DFT-r2SCAN gives Sr3(BO3)As (#194) a bulk over shear modulus of 1.46, a longitudinal sound speed of 5.22 km/s, a transverse sound speed of 3.12 km/s, a mean sound speed of 3.45 km/s, a Debye temperature of 381 K and a minimum lattice thermal conductivity of 0.88 W/(m K).
DFT-r2SCAN predicts that MnPd3Au2 (#65) has a resistivity times mean free path along worst axis of 14.5 ×10⁻¹⁶ Ω m² and a spin polarisation of current of 28 %.
DFT-r2SCAN gives Ti2FeP (#11) a computed band gap of 0.0 eV.
r2SCAN+U gives YFeIrO6 (#163) a site moments (Fe) of 3.99 μB, a site moments (Ir) of -1.00 μB and a site moments (O) of -0.13 μB.
DFT-r2SCAN gives K3Ho(PO4)2 (P21/m) a volume of 14 Å³ per atom.
r2SCAN+rVV10 gives ordered Cs1.5K0.5AuBi (#6) an energy above hull of 9 meV/atom, a cohesive energy of 2.52 eV/atom, a density of 6.38 g/cm³ and a formation energy with spin-orbit coupling of -0.497 eV/atom.
DFT-r2SCAN gives Zr6NiSn2 (#189) a resistivity times mean free path along worst axis of 38.9 ×10⁻¹⁶ Ω m².
DFT-r2SCAN gives BaLaSn3 (#63) an interband ε2 (0.5 eV) of 29, an interband ε2 (0.75 eV) of 32, an interband ε2 (1 eV) of 25, an interband ε2 (1.25 eV) of 21, an interband ε2 (1.5 eV) of 16 and an interband ε2 (2 eV) of 15.
DFT-r2SCAN predicts that SrPd2SnBi (#129) has a unscreened plasma energy of free electrons of 4.91 eV, a least unscreened plasma energy over polarisations of 4.09 eV, a lowest plasmon of 11.20 eV, a plasmonic quality −ε1/ε2 at 633 nm of 1.0, a sunlight absorbed by an opaque piece of 38 % and a daylight through a 10 nm film of 52 %.
r2SCAN+rVV10 predicts that ordered Cs1.5Rb0.5TlBr3 (#12) has a hole mass (at 12° from [10−1]) of 2.6 m_e, a hole mass (along b) of 5.2 m_e and a hole mass (at 12° from [101]) of 8.9 m_e.
DFT-r2SCAN gives La3MgZn8 (#160) a resistivity times mean free path along worst axis of 35.4 ×10⁻¹⁶ Ω m².
DFT-HSE06 predicts that BaMoF7 (#14) has a sizes of the largest moments within atomic spheres (Mo) of 0.51 μB.
r2SCAN+rVV10 predicts that BaGaAlTe4 (P4/nbm) has an elastic constant (C11) of 40.1 GPa, an elastic constant (C12) of 16.7 GPa, an elastic constant (C13) of 15.5 GPa, an elastic constant (C33) of 64.4 GPa, an elastic constant (C44) of 16.0 GPa and an elastic constant (C66) of 14.6 GPa.
DFT-r2SCAN gives Sc2FeRuRh4B2 (P4/mbm) a bulk modulus of 217 GPa.
r2SCAN+rVV10 gives Cs2LiInCl6 (#166) an electrons per atom (filled shells, Cs 5p) of 6.0, a band centre from the valence band top (filled shells, Cs 5p) of -5.72 eV, an electrons per atom (filled shells, In 5s) of 0.8, a band centre from the valence band top (filled shells, In 5s) of -5.92 eV, an electrons per atom (filled shells, In 5p) of 1.4 and an electrons per atom (filled shells, Cl 3p) of 5.6.
DFT-r2SCAN predicts that KSr(NH2)3 (P21/c) has an electron mass (at 8° from the normal to the ab plane) of 0.41 m_e, an electron mass (at 8° from a) of 0.51 m_e and an electron mass (along b) of 0.52 m_e.